First-principles data

compound  symmetry  case  method  remark  result
cubic Ir  Fm-3m  He interstitial at the (111) ISF  r²SCAN  not checked against measurements  segregation energy (on the lowest site in the fault, negative if bound) -0.307 eV
SiC  P63mc  N on C's site at the triple Shockley stacking fault (5,3) on (0001), 4H polytype, Zhdanov numbers counted towards the Si face, charge +1  PBEsol on rescaled r2SCAN geometries (VASP)  not checked against measurements; uncertain by about 0.01 eV from the potential step across the fault  segregation energy (on the site nearest the fault plane, negative if bound, from the bulk's hexagonal site, from the side of the polar fault on which the guest's energy is lower) 0.236 eV; segregation energy (on the lowest site near the fault, negative if bound, from the bulk's hexagonal site, from the side of the polar fault on which the guest's energy is lower) 0.087 eV
cubic Ag  Fm-3m  Zn substituting for Ag at an intrinsic stacking fault (ISF) on (111)  PBEsol on rescaled r2SCAN geometries (VASP)  not checked against measurements  segregation energy (on the site nearest the fault plane, negative if bound) -0.017 eV
Cl_Si defect 2.1 Å beneath the Sc-terminated (010) surface of ScSi  -  axes c < a < b  rev-vdW-DF2  this method missed its lab check on pure metals; run without spin, though it may be magnetic; reference state: run without spin, though it may be magnetic  segregation energy (from the like site 5.4 Å deep, negative if this site is favored) -0.28 eV
cubic Cu  Fm-3m  Re substituting for Cu at an intrinsic stacking fault (ISF) on (111)  RPBE on r2SCAN geometries  not checked against measurements  segregation energy (on the site nearest the fault plane, negative if bound) 0.064 eV; segregation energy (on the lowest site near the fault, negative if bound) -0.012 eV
cubic GaSb  F-43m  S substituting for Sb at the (111) coherent twin boundary, a rotation twin, charge +1  HSE06 on r2SCAN geometries  not checked against measurements  segregation energy (on the site nearest the fault plane, negative if bound, from the side of the polar fault on which the guest's energy is lower) -0.010 eV
cubic Ge  Fd-3m  P substituting for Ge at an intrinsic stacking fault (ISF) on (111), charge 0, with its carrier, as in a heavily doped crystal  r2SCAN (VASP)  not checked against measurements  segregation energy (on the site nearest the fault plane, negative if bound) -0.041 eV
Ag_Co in CoSi(100) (Co/Si-terminated, site depth 0.1 Å)  -  -  rev-vdW-DF2  this method missed its lab check on pure metals  segregation energy (from the like site 4.3 Å deep, negative if this site is favored) -2.18 eV
cubic AlRh  Pm-3m  Sc substituting for Rh at the (110) antiphase boundary, with a shift of 1/2[1-11], after sliding sideways from the ideal structure  r²SCAN  not checked against measurements  segregation energy (on the site nearest the fault plane, negative if bound) -1.142 eV
hexagonal Ru  P63/mmc  Zr replacing Ru at the peak of the γ-surface path for a 1/3[-12-10] displacement on (10-10)  RPBE on r2SCAN geometries  not checked against measurements; the reference site may not be converged  segregation energy (on the site nearest the fault plane, negative if bound) -0.919 eV
hexagonal AlN  P63mc  Si_N at the (11-20) prismatic stacking fault, with a shift of 1/2[1-101], charge -1  HSE06 on r2SCAN geometries  not checked against measurements  segregation energy (on the site nearest the fault plane, negative if bound) -1.206 eV
cubic W  Im-3m  Ti substituting for W at the (112) coherent twin boundary  PBEsol on r2SCAN geometries  not checked against measurements  segregation energy (on the site nearest the fault plane, negative if bound) 0.144 eV
InSb  F-43m  S on Sb's site at the intrinsic stacking fault on (111), charge +1  r2SCAN (VASP)  not checked against measurements; the reference site may not be converged; uncertain by about 0.005 eV from the potential step across the fault  segregation energy (on the site nearest the fault plane, negative if bound, from the side of the polar fault on which the guest's energy is lower) -0.016 eV
cubic GaP  F-43m  Mn substituting for Ga at the (111) coherent twin boundary, a rotation twin, charge -1  r²SCAN  not checked against measurements  segregation energy (on the site nearest the fault plane, negative if bound, from the side of the polar fault on which the guest's energy is lower) -0.019 eV
As_Ta defect 0.8 Å beneath the Si-terminated (10-12) surface of TaSi2  -  As relaxes off the site  r2SCAN+rVV10 on rescaled rev-vdW-DF2 geometries  the same calculation in rev-vdW-DF2 missed its lab check on pure metals; reference state: metastable, as a structure with a displaced host atom lies lower  segregation energy (from the like site 4.2 Å deep, negative if this site is favored) -3.07 eV
tetragonal WSi2  I4/mmm  palladium on the tungsten sublattice at the (110) stacking fault, with a shift of 1/4[1-11]  RPBE on r2SCAN geometries  not checked against measurements  segregation energy (on the site nearest the fault plane, negative if bound) 0.434 eV; segregation energy (on the lowest site near the fault, negative if bound) -0.254 eV
hexagonal Re  P63/mmc  Ga_Re at the (0001) I2 stacking fault  PBEsol on r2SCAN geometries  not checked against measurements; the reference site may not be converged  segregation energy (on the site nearest the fault plane, negative if bound) 0.156 eV; segregation energy (on the lowest site near the fault, negative if bound) -0.007 eV
Sb in place of one Nb atom 1.2 Å below the Si-terminated NbSi2(10-12) surface  -  Sb relaxes off the site  RPBE on rescaled rev-vdW-DF2 geometries  the same calculation in rev-vdW-DF2 missed its lab check on pure metals; reference state: metastable, as a structure with a displaced host atom lies lower  segregation energy (from the like site 4.1 Å deep, negative if this site is favored) -3.05 eV
Rh  Fm-3m  Ti on Rh's site at the coherent twin boundary on (111)  PBEsol on r2SCAN geometries  not checked against measurements  segregation energy (on the site nearest the fault plane, negative if bound) -0.068 eV; segregation energy (on the lowest site near the fault, negative if bound) -0.112 eV
cubic Al  Fm-3m  Ca substituting for Al at the (111) coherent twin boundary  RPBE on rescaled r2SCAN geometries (VASP)  not checked against measurements; the reference site may not be converged  segregation energy (on the site nearest the fault plane, negative if bound) -0.051 eV; segregation energy (on the lowest site near the fault, negative if bound) -0.116 eV
hexagonal GaN  P63mc  Ge substituting for N at an IDB*-type inversion domain boundary on (10-10), charge -1  HSE06 on r2SCAN geometries  not checked against measurements  segregation energy (on the site nearest the fault plane, negative if bound) 0.241 eV; segregation energy (on the lowest site near the fault, negative if bound) -0.013 eV
GaAs  F-43m  interstitial He at the intrinsic stacking fault on (111), charge 0  PBEsol on rescaled r2SCAN geometries (VASP)  not checked against measurements  segregation energy (on the lowest site in the fault, negative if bound) -0.171 eV
hexagonal CdS  P63mc  lithium interstitial at the I_2 intrinsic stacking fault on the (0001) plane, charge +1  r²SCAN  not checked against measurements  segregation energy (on the lowest site in the fault, negative if bound, from the side of the polar fault on which the guest's energy is lower) -0.190 eV
hexagonal InN  P63mc  Si substituting for N at an IDB*-type inversion domain boundary on (10-10), charge -1  PBEsol on r2SCAN geometries  not checked against measurements  segregation energy (on the site nearest the fault plane, negative if bound) 0.140 eV; segregation energy (on the lowest site near the fault, negative if bound) -0.005 eV
tetragonal MoSi2  I4/mmm  palladium on the molybdenum sublattice at the (110) stacking fault, with a shift of 1/4[1-11]  PBEsol on r2SCAN geometries  not checked against measurements  segregation energy (on the site nearest the fault plane, negative if bound) 0.549 eV; segregation energy (on the lowest site near the fault, negative if bound) -0.049 eV
C  Fd-3m  As on C's site at the coherent twin boundary on (111), charge +1  HSE06 on r2SCAN geometries  not checked against measurements  segregation energy (on the site nearest the fault plane, negative if bound) -0.271 eV
ZnO  P63mc  Br on O's site at the I1 stacking fault on (0001), charge +1  HSE06 on r2SCAN geometries  not checked against measurements  segregation energy (on the site nearest the fault plane, negative if bound, from the side of the polar fault on which the guest's energy is lower) -0.011 eV; segregation energy (on the lowest site near the fault, negative if bound, from the side of the polar fault on which the guest's energy is lower) -0.046 eV
cubic BN  F-43m  hydrogen interstitial at a coherent twin boundary (CTB) lying on (111), a rotation twin, charge +1  r²SCAN  not checked against measurements  segregation energy (on the lowest site in the fault, negative if bound, from the side of the polar fault on which the guest's energy is lower) -0.062 eV; segregation energy (on the lowest site near the fault, negative if bound, from the side of the polar fault on which the guest's energy is lower) -0.075 eV
cubic InAs  F-43m  Sn substituting for As at the (111) coherent twin boundary, a rotation twin, charge -1  HSE06 on r2SCAN geometries  not checked against measurements  segregation energy (on the site nearest the fault plane, negative if bound, from the side of the polar fault on which the guest's energy is lower) 0.010 eV; segregation energy (on the lowest site near the fault, negative if bound, from the side of the polar fault on which the guest's energy is lower) 0.004 eV
RuAl  Pm-3m  Sc on Al's site at the antiphase boundary on (110), with a shift of 1/2[1-11], after sliding sideways from the ideal structure  r²SCAN  not checked against measurements  segregation energy (on the site nearest the fault plane, negative if bound) -0.366 eV
N in place of one Al atom 2.9 Å below the Al-terminated NiAl(100) surface  -  N relaxes off the site  RPBE on rescaled rev-vdW-DF2 geometries  the same calculation in rev-vdW-DF2 missed its lab check on pure metals; run without spin, though it may be magnetic; a host atom moved far off its site; metastable, as a structure with a displaced host atom lies lower; reference state: run without spin, though it may be magnetic  segregation energy (from the like site 5.7 Å deep, negative if this site is favored) -1.10 eV
cubic Nb  Im-3m  Mn replacing Nb at the peak of the γ-surface path for a 1/2[1-11] displacement on (110)  PBEsol on r2SCAN geometries  not checked against measurements; this method finds another magnetic state  segregation energy (on the site nearest the fault plane, negative if bound) 0.053 eV; segregation energy (on the lowest site near the fault, negative if bound) -0.012 eV